Calculated properties

Task: estimate the r²SCAN result for an O atom (bonded to 3 Ga; 2.62 Å from the defect) at interstitial H (charge -1; as H on metal; nearest metals Ga at 1.6 Å, Ga at 2.5 Å, Zn at 2.8 Å, Zn at 2.9 Å and Zn at 3.4 Å) in amorphous In-Ga-Zn oxide (In:Ga:Zn = 1:3:2) (remark: not checked against measurements; a learned potential made the glass; usually not the lowest form at this charge; includes a lasting rearrangement of the glass; without the cell's charged background, about 0.2 eV higher per unit of positive charge; with the core hole its sign may differ).
Answer: ΔE_B(O 1s, initial state) with respect to the pristine-film O average 0.15 eV and initial-state O 1s core-level binding energy shift relative to the same atom in the defect-free structure -0.17 eV

Task: estimate the DD-RSH-CAM result for substitutional Ce on the W site (Ce_W) in 2H-WSe2 (P63/mmc) (remark: less sure for a partly filled d or f shell; not checked against measurements).
Answer: acceptor ionization energy (0/1-) 0.20 eV, (0/1-) defect level below the bottom of the conduction band 1.30 eV, (1-/2-) defect level above the top of the valence band 0.71 eV and (1-/2-) defect level below the bottom of the conduction band 0.80 eV

Task: estimate the CCSD(T)//ωB97X-D3(BJ) result for dissociative electron attachment to gas-phase GeHBr2 yielding GeHBr⁻ + Br (remark: not checked against measurements).
Answer: thermochemical threshold E_th(0 K) 0.55 eV

Q: What does CCSD(T)//ωB97X-D3(BJ) give for the polar dissociation of an isolated SnCl2(AsH3) molecule to SnCl(AsH3)⁺ and Cl⁻ by electron impact (remark: not checked against measurements)?
A: The thermochemical threshold E_th(0 K) is 6.85 eV.

Task: estimate the HSE06 on r2SCAN geometries result for the recoil ejection of SiF from the surface of (2×1)-reconstructed silicon (100) surface with one fluorine atom bonded to each dimer atom (COM kick to SiF along the outward normal, 3 Si-Si bonds to slab, group's Si at depth 1.51 Å from topmost atom, A_cell = 1.18 nm², T = 0 K) (remark: the same calculation in r2SCAN missed its lab check on differences between elements' cohesive energies).
Answer: rigid separation energy of neutral SiF from the surface (no atoms relaxed) 6.29 eV

Q: What does r2SCAN molecular dynamics give for one impact of a neutral 6.8 eV Xe atom on bare Pt(111) slab (incident axis tilted 45° from the surface normal, two top-layer Pt atoms 1.59 and 1.69 Å off axis, slab T = 0 K, depth from the top host atom (+ below, − above)) (remark: one trajectory, not a mean)?
A: The change in potential energy ΔU at t = 1.3 fs is -0.07 eV, the change in potential energy ΔU at t = 24 fs is -0.11 eV, the change in potential energy ΔU at t = 44.4 fs is -0.10 eV, the change in potential energy ΔU at t = 64.9 fs is 0.07 eV, the change in potential energy ΔU at t = 85.8 fs is 0.62 eV and the change in potential energy ΔU at t = 108.6 fs is 2.16 eV.

Task: estimate the r²SCAN result for an O atom (bonded to 3 In and 1 Zn; 2.61 Å from the defect) at an O vacancy holding two H (charge 0; as two H on metals; the missing O was bonded to 3 In and 1 Zn; nearest metals Zn at 1.9 Å, In at 2.1 Å, In at 2.2 Å, In at 2.7 Å and Zn at 3.2 Å) in amorphous oxide of In and Zn in the atomic ratio 1:1 (remark: such values missed their lab check; a learned potential made the glass).
Answer: C_Q(¹⁷O) 2.65 MHz and quadrupolar asymmetry parameter η_Q 0.59

Task: estimate the dielectric-dependent range-separated hybrid r2SCAN result for aluminum–nitrogen-vacancy complex, with aluminum on the boron sublattice, in a free-standing hexagonal BN monolayer.
Answer: favored charge state with the Fermi energy at the gap centre 0.00 e, highest accessible stable charge state q 1 e and lowest thermodynamically stable charge state -1 e

Q: What does LC-ωPBE-D3(BJ)/SMD//B3LYP-D4 with no outer waters give for the aqueous half-reaction [CrOF4(OH)]⁻ + 3 H⁺ + 3 e⁻ ⇌ [CrF4(H2O)2]⁻ (remark: the same calculation in ωB97M-V/SMD missed its lab check; the method's mean absolute error on like measurements is 0.44 V)?
A: The E⁰ vs. standard hydrogen electrode is 2.26 V.

Q: What does r2SCAN+rVV10 give for P42/nmc-phase ZrO2 whose cation sites are 6.25% Ba and whose O sites are 3.12% vacant, the vacancies compensating the dopant (unstressed, disorder represented by a single Zr30Ba2O62 quasirandom cell) (remark: the tetragonal cell is distorted, and is tetragonal only on average)?
A: The mass density ρ is 6.040 g/cm³ and the effective polar-mode frequency is 232 cm^-1.

Task: estimate the r2SCAN+rVV10//rev-vdW-DF2 result for the reaction Ru(EtCp)2(g) + CH3OH(g) → Ru(s) + 2 EtCpH(g) + HCHO(g) (EtCpH: 1-ethylcyclopentadiene) (remark: this method missed its lab check, putting depositions too far uphill).
Answer: reaction energy from total electronic energies 1.53 eV, free energy of reaction, ΔG_r, at 200 °C and a partial pressure of 1 bar for each gas 0.44 eV, free energy of reaction, ΔG_r, at 300 °C and a partial pressure of 1 bar for each gas 0.25 eV and free energy of reaction, ΔG_r, at 400 °C and a partial pressure of 1 bar for each gas 0.05 eV

Q: What does LC-ωPBE-D3(BJ)/SMD//B3LYP-D4 give for Ge-Ge scission by H2O(l) (Ge model cluster: GeH(OH)2-GeH3) (direct pathway with no adduct intermediate, in pure water, 3 extra water molecules treated explicitly) (remark: this method missed its lab check)?
A: The Gibbs free energy of the reactant complex relative to the separated reactants at 25 °C is 12.9 kJ/mol, the ΔG‡ relative to separated reactants at 25 °C (TS1: Ge–O forming, Ge–Ge breaking, H transfer) is 159.9 kJ/mol, the ΔG(separated reactants → intermediate) at 25 °C, with the bond cleaved and a new substituent on the central atom is 149.6 kJ/mol, the free energy at 25 °C of the second activated complex (2 hydrogen transfers) relative to the sum of the individual reactant free energies is 153.1 kJ/mol and the product-complex free energy at 25 °C, referenced to the free reactants is 9.2 kJ/mol.

Task: estimate the B2GP-PLYP-D3(BJ)//ωB97X-D3(BJ) result for the gas-phase dissociative electron attachment e⁻ + MoO2Cl(NEtMe) → MoOCl(NEtMe) + O⁻ (remark: not checked against measurements; a ground state's spin is unsure).
Answer: thermochemical threshold E_th(0 K) 5.50 eV

Task: estimate the PBE0-D3(BJ)/SMD//B3LYP-D4 with no outer waters result for the reaction [Al(H3SiO4)(H2O)5]²⁺ + H3SiO4⁻ ⇌ [Al(H3SiO4)2(H2O)4]⁺ + H2O in aqueous solution (ligand, in any protonation state: silicate) (remark: the same calculation in ωB97M-V/SMD missed its lab check; the method's mean absolute error on like measurements is 8.8 log units).
Answer: log K for binding at 25 °C 17.4

Task: estimate the r²SCAN result for an added hydrogen atom in amorphous Ta2N (one cell, most stable site, distances to neighboring Ta atoms 1.90, 2.04 and 2.05 Å, without ZPE correction) (remark: not checked against measurements; a learned potential made the glass).
Answer: incorporation energy per atom at the most stable site (H2 gas reference) -0.66 eV

Task: estimate the HSE06 on r2SCAN+rVV10 geometries result for wurtzite AlN co-doped with Mg (16.7% of cation sites) and V (8.33% of cation sites) (zero stress, one Al36Mg8V4N48 SQS supercell, best unconstrained minimum-energy path found for switching 48 f.u.).
Answer: calculated bandgap energy (at the transition state) 1.9 eV

Task: estimate the transition-state theory on optB88-vdW//r2SCAN+rVV10 result for (cyclopentadienyl)trimethoxohafnium adsorbed on a full inhibitor layer of bis(dimethylamino)dimethylsilane (bound by SiMe2(NMe2)2 → SiC4H12N* + C2H6N*; 1.3 per nm²), less one molecule per cell, on bare tungsten(110) (1.48 nm² of surface per supercell) (remark: not checked against measurements; with estimated vibrations).
Answer: Arrhenius parameter E_a of molecular desorption at 250 °C 2.44 eV, log10 of the rate coefficient for molecular desorption in s⁻¹ at 150 °C -4.7, log10 of the rate coefficient for molecular desorption in s⁻¹ at 250 °C 0.9 and log10 of the rate coefficient for molecular desorption in s⁻¹ at 350 °C 4.7

Task: estimate the LAK on r2SCAN geometries result for a Zn atom (bonded to 4 O; 3.55 Å from the defect) at an O vacancy (charge +2; the missing O was bonded to 1 In, 1 Ga and 1 Zn; nearest metals Zn at 2.2 Å, Ga at 2.5 Å, In at 2.7 Å, Ga at 3.2 Å and In at 3.4 Å) in amorphous InGaZnO4 quenched at 3 K/ps (remark: such values missed their lab check; a learned potential made the glass).
Answer: nuclear quadrupole coupling constant C_Q of ⁶⁷Zn 42.4 MHz

Task: estimate the r2SCAN+rVV10 result for (Er, F) co-doped anatase TiO2 (1 Er_Ti + 1 F_O in 8 f.u.) (lowest arrangement found, stress-free, space group Cmm2) (remark: not checked against measurements).
Answer: average length of the bonds to titanium 1.937 Å, shortest Ti bond length 1.863 Å, ECN of Ti 5.8, largest titanium shift from the ideal position 0.27 Å, average length of the bonds to erbium 2.194 Å and shortest Er bond length 2.106 Å

Task: estimate the r²SCAN result for N on O's site in monoclinic HfO2 (P21/c) (on the O site with 3 Hf neighbours at a mean 2.08 Å, net spin 1 μB at charge 0 and 0 μB at charge -1, in a metastable form at charge -1) (remark: one charge is never the lowest (negative U); the host also self-traps holes; such barriers missed their lab check, and real ones can be far lower).
Answer: Marcus barrier for hole capture in charge state -1 0.03 eV

Q: What does PBE0-D3(BJ)/SMD//B3LYP-D4 give for the aqueous cleavage of the Si-O bond of Si(C3H7)(OH)2-OSiH3 (a cluster model of a low-k film or a silane's monolayer) by water (3 further explicit waters, in pure water, associative path) (remark: this method missed its lab check)?
A: The Gibbs free energy barrier at 25 °C (largest rise from the reactants or any preceding minimum) is 109.9 kJ/mol and the log10 of the Eyring rate constant per bond (s⁻¹) in pure water at 25 °C is -6.5.

Task: estimate the ωB97M-V/SMD//B3LYP-D4 result for the aqueous Si(CH3)2(NH2)-NHSiH3 + H3PO4 reaction (Si–N cleavage, SiCN cluster model) (3 extra explicit H2O, [etchant] = 1 M, associative pathway) (remark: this method missed its lab check).
Answer: electronic energy ΔE of the prereaction complex referenced to the free reactants -90.4 kJ/mol, electronic energy of the first transition state (Si-O bond formation) relative to the separated reactants -69.4 kJ/mol, electronic energy of the first intermediate (adduct) relative to the separated reactants -95.9 kJ/mol, ΔE(TS2, H transfer) relative to separated reactants -69.2 kJ/mol, relative electronic energy of the second intermediate (adduct, separated reactants set to zero) -123.0 kJ/mol and ΔE(TS3, Si–N cleavage) relative to isolated reactants -104.8 kJ/mol

Q: What does HSE06 give for substitutional Ge on the Te site (Ge_Te) in hexagonal MoTe2 (μ_i = μ_i(pure element) for every species) (remark: a lower state may be missing; not checked against measurements)?
A: The E_f(q = -1, E_F = E_VBM) is 2.49 eV.

Task: estimate the PBEsol result for t-Hf0.5Zr0.5O2 (space group P42/nmc) co-doped with 3.12% La and 3.12% Y on cation sites plus 1.56% compensating V_O per O site (unstressed, disorder represented by a single Hf15Zr15LaYO63 quasirandom cell) (remark: not checked against measurements; the tetragonal cell is distorted, and is tetragonal only on average).
Answer: shortest pseudocubic lattice parameter 5.099 Å, middle pseudocubic lattice parameter 5.100 Å and longest pseudocubic axis 5.176 Å

Q: What does vdW-DF2 give for HCHO adsorbed on bare NiSi(010), in the setting Pnma, whose b is the shortest axis (coverage 0.89 per nm², intact) (remark: the thin slab distorts; the surface is metastable, as it has a lower form)?
A: The closest bonding distance of adsorbate O to surface Si is 1.68 Å.

Q: What does B2GP-PLYP-D3(BJ)//ωB97X-D3(BJ) give for the gas-phase ion-pair formation e⁻ + ZnEt(vinyl) → ZnEt⁺ + C2H3⁻ + e⁻ (remark: not checked against measurements)?
A: The thermochemical threshold E_th(0 K) is 9.71 eV.

Task: estimate the r²SCAN result for interstitial C (C_i) in ZrO2 (P42/nmc).
Answer: minimum C–O interatomic distance in charge state 0 1.43 Å

Task: estimate the optB88-vdW//rev-vdW-DF2 result for Ti(NH3)Cl4* → TiCl4* + NH3* on N/Ti-terminated TiN(100) (remark: the same calculation in rev-vdW-DF2 missed its lab check; only an estimate, as no saddle converged).
Answer: activation energy from the adsorbed reactant 0.89 eV

Q: What does CCSD(T)//ωB97X-D3(BJ) give for the gas-phase dissociative electron attachment e⁻ + AlHEt → AlEt + H⁻ (remark: not checked against measurements)?
A: The thermochemical threshold E_th(0 K) is 1.25 eV.

Q: What does LAK on r2SCAN geometries give for a Zn atom (neighbours O at 1.89, 1.96 and 1.98 Å; nearest metal In at 2.77 Å; 1.91 Å from the defect) with the most spin in its sphere at an O vacancy (charge +1; the missing O was bonded to 3 In and 1 Zn; nearest metals Zn at 1.9 Å, In at 2.1 Å, In at 2.6 Å, In at 2.6 Å and In at 3.2 Å) in amorphous phase of In-Ga-Zn-O with 2:1:3 cation stoichiometry (remark: a learned potential made the glass; it may ionize in a larger cell; this form is never the stable one in HSE06)?
A: The s-orbital spin population in the atom's PAW sphere is 0.068 electrons, the atomic p spin population (PAW sphere) is 0.068 electrons and the local d spin magnetization in the PAW sphere is 0.004 electrons.

Q: What does r2SCAN + T-matrix and Boltzmann transport give for substitutional N on the O site (N_O) in rutile GeO2 (neutral defect, S = 1/2, concentration 1 × 10²⁰ cm⁻³, directionally averaged) (remark: this method missed its lab check; leaves out scattering by the defect's spin or reorientation)?
A: The lattice thermal conductivity κ_L at 200 K is 91.8 W/(m·K), the lattice thermal conductivity κ_L at 400 K is 36.3 W/(m·K) and the lattice thermal conductivity κ_L at 600 K is 22.7 W/(m·K).

Task: estimate the PBE0-D3(BJ)//ωB97X-D3(BJ) result for the gas-phase dissociative electron attachment e⁻ + Rh(acac)(chd) → Rh(acac)⁻ + chd (acac: acetylacetonato, chd: 1,3-cyclohexadiene) (remark: not checked against measurements; a ground state's spin is unsure).
Answer: thermochemical threshold E_th(0 K) 2.56 eV